Calculated properties

LuLi<sub>3</sub>Ag<sub>2</sub> (C2/m) was studied in SOGGA (remark: doubtful: the cell and its end members may not have kept one structure), where its mixing enthalpy with respect to C2/m LuAg<sub>5</sub> and C2/m LuLi<sub>5</sub> equals -75.85 meV/atom.